DFT results

| formula | space group | theory | E$_{form}$ [eV per atom] | measured |
|---|---|---|---|---|
| CdGe$_{2}$O$_{5}$ | No. 2 | DFT-r2SCAN | -1.71 | - |
| Sc$_{6}$ReO$_{12}$ | No. 148 | DFT-r2SCAN | -3.40 | - |
| Ag2GeTe2Se | Cmc21 | r²SCAN+rVV10 | -0.08 | - |
| Nb$_{2}$O$_{2}$(Se$_{2}$O$_{5}$)(SeO$_{3}$)$_{2}$ | No. 7 | DFT-r2SCAN | -1.53 | - |
| BaGaGeH | No. 156 | DFT-r2SCAN | -0.62 | - |
| pyrochroite manganese(II) hydroxide | - | r²SCAN+U+rVV10 | -1.47 | formation enthalpy -695.4 kJ/mol (298 K, precipitate) |
| Cu$_{2}$ZnIn$_{2}$S$_{5}$ | No. 8 | DFT-r2SCAN | -0.70 | - |
| Ba$_{3}$Sn$_{2}$MoO$_{9}$ | No. 12 | r²SCAN+U | -2.56 | - |
| SrEr$_{2}$O$_{4}$ | No. 62 | DFT-r2SCAN | -3.71 | - |
| Tl2SnO3 | Pnma | DFT-r2SCAN | -1.29 | - |
| ZnVO3 | Cmcm | r²SCAN+U | -2.17 | - |
| ZnBeSe$_{2}$ | No. 33 | DFT-r2SCAN | -0.88 | - |
| Ca$_{3}$MoO$_{6}$ | No. 148 | DFT-r2SCAN | -2.94 | - |
| Ba3FeO5 | Pnma | r²SCAN+U | -2.50 | - |
| GeNb(PO$_{4}$)$_{3}$ | No. 161 | DFT-r2SCAN | -2.40 | - |
| Zn$_{2}$GeS$_{4}$ | No. 121 | DFT-r2SCAN | -0.73 | - |
| Sc$_{2}$GeSe$_{4}$ | No. 227 | r²SCAN+rVV10 | -1.39 | - |
| ordered Rb$_{0.5}$Li$_{0.5}$BH$_{4}$ | No. 36 | DFT-r2SCAN | -0.41 | - |
| KNaThF$_{6}$ | No. 147 | DFT-r2SCAN | -3.87 | - |
| low-temperature monoclinic bismuth phosphate | - | DFT-r2SCAN | -2.09 | formation enthalpy -1173 kJ/mol (monoclinic) |
| Zn(NO$_{3}$)$_{2}$·2H$_{2}$O | No. 14 | r²SCAN+rVV10 | -0.83 | formation enthalpy -265.36 kcal/mol for Zn(NO3)2(H2O)2 (298.15 K) |
| YCrSbO$_{6}$ | No. 163 | r²SCAN+U | -2.46 | - |
| Cs$_{2}$Co$_{3}$S$_{4}$ | No. 72 | DFT-r2SCAN | -0.85 | - |
| CaBiO$_{2}$Cl | No. 11 | DFT-r2SCAN | -2.24 | - |